Computed values

LDA predicts that Kr (Im3̄m, cubic) has an energy relative to the fcc structure of 8.97 meV/atom.
rVV10 gives Xe (Im3̄m, cubic) an energy relative to the fcc structure of 10.72 meV/atom.